First-principles data

When orthorhombic nickel selenite (NiSeO3) [No. 62] is calculated with r2SCAN+U+rVV10, the highest magnetic moment on any atom is 1.71 Bohr magnetons, the spontaneous magnetization is 0.00 T and the FM stabilisation energy against the most favourable competing order is -21 meV per magnetic atom. In experiments on NiSeO3 (Pnma), the ordered moment is 2.11 μB (perovskite, for Ni, 2.3 K, neutron powder diffraction).
When cubic Fe6Sn23 intermetallic [No. 225] is calculated with r²SCAN, the highest magnetic moment on any atom is 2.50 Bohr magnetons, the spontaneous magnetization is 0.00 T, the spin polarization ratio at the Fermi energy (absolute value) is 0.00 % and the FM stabilisation energy against the most favourable competing order is -49 meV per magnetic atom.
When orthorhombic YRu3O9 (yttrium ruthenium oxide) [No. 36] is calculated with r2SCAN+rVV10, the highest magnetic moment on any atom is 1.40 Bohr magnetons, the spontaneous magnetization is 0.00 T and the FM stabilisation energy against the most favourable competing order is -156 meV per magnetic atom.
When Sr12GdBi11Cu12S36 [Pm] is calculated with r²SCAN (remark: the magnetic order is undecided), the highest magnetic moment on any atom is 6.96 Bohr magnetons, the spontaneous magnetization is 0.05 T and the FM stabilisation energy against the most favourable competing order is 0.0 meV per magnetic atom.
When triclinic Ni3Pd2Ag intermetallic [No. 2] is calculated with r²SCAN (remark: the magnetic order is undecided), the highest magnetic moment on any atom is 0.87 Bohr magnetons, the spontaneous magnetization is 0.35 T, the spin polarization ratio at the Fermi energy (absolute value) is 50 % and the FM stabilisation energy against the most favourable competing order is 0.0 meV per magnetic atom.
We ran r²SCAN on Y6MoSb2 [P-62m] and found that its highest magnetic moment on any atom is 0.70 Bohr magnetons, its spontaneous magnetization is 0.04 T, its spin polarization ratio at the Fermi energy (absolute value) is 18 % and its FM stabilisation energy against the most favourable competing order is 9 meV per magnetic atom.
We ran r²SCAN on Sr2BiNiO6 [P21/c] and found that its highest magnetic moment on any atom is 0.87 Bohr magnetons, its spontaneous magnetization is 0.09 T and its FM stabilisation energy against the most favourable competing order is 6 meV per magnetic atom.
When orthorhombic TiVO4 (titanium vanadium oxide) [No. 51] is calculated with r2SCAN+rVV10 (remark: the magnetic order is undecided), the highest magnetic moment on any atom is 0.84 Bohr magnetons, the spontaneous magnetization is 0.18 T and the FM stabilisation energy against the most favourable competing order is 0.0 meV per magnetic atom.
We ran r²SCAN on LaNiNH2 [P4/mmm] and found that its highest magnetic moment on any atom is 0.87 Bohr magnetons, its spontaneous magnetization is 0.00 T, its spin polarization ratio at the Fermi energy (absolute value) is 0.00 % and its FM stabilisation energy against the most favourable competing order is -75 meV per magnetic atom.
When monoclinic TiNb6Se13 (titanium niobium selenide) [No. 6] is calculated with r2SCAN+rVV10 (remark: the magnetic order is undecided), the highest magnetic moment on any atom is 0.71 Bohr magnetons, the spontaneous magnetization is 0.07 T, the spin polarization ratio at the Fermi energy (absolute value) is 2 % and the FM stabilisation energy against the most favourable competing order is 0.0 meV per magnetic atom.
When Y3O [R-3c] is calculated with r²SCAN, the highest magnetic moment on any atom is 0.15 Bohr magnetons, the spontaneous magnetization is 0.00 T and the spin polarization ratio at the Fermi energy (absolute value) is 0.00 %.
We ran r²SCAN on orthorhombic Fe19Ga3GeTe4 [No. 25] and found that its highest magnetic moment on any atom is 2.90 Bohr magnetons, its spontaneous magnetization is 1.48 T, its spin polarization ratio at the Fermi energy (absolute value) is 28 % and its FM stabilisation energy against the most favourable competing order is 53 meV per magnetic atom.
When cubic Ni12Zn4N3 (nickel zinc nitride) [No. 229] is calculated with r²SCAN (remark: the magnetic order is undecided), the highest magnetic moment on any atom is 0.19 Bohr magnetons, the spontaneous magnetization is 0.08 T, the spin polarization ratio at the Fermi energy (absolute value) is 41 % and the FM stabilisation energy against the most favourable competing order is 3 meV per magnetic atom.
We ran r²SCAN on monoclinic Na7Be8MnSiO4(AsO4)7 [No. 5] (remark: the magnetic order is undecided) and found that its highest magnetic moment on any atom is 4.28 Bohr magnetons, its spontaneous magnetization is 0.09 T and its FM stabilisation energy against the most favourable competing order is 0.0 meV per magnetic atom.
When Tl3HgRu4O14 [R-3m] is calculated with r²SCAN (remark: the magnetic order is undecided), the highest magnetic moment on any atom is 1.20 Bohr magnetons, the spontaneous magnetization is 0.19 T, the spin polarization ratio at the Fermi energy (absolute value) is 39 % and the FM stabilisation energy against the most favourable competing order is -39 meV per magnetic atom.
When monoclinic KLaNiWO6 [No. 11] is calculated with HSE06, the highest magnetic moment on any atom is 1.72 Bohr magnetons, the spontaneous magnetization is 0.00 T and the FM stabilisation energy against the most favourable competing order is -4 meV per magnetic atom.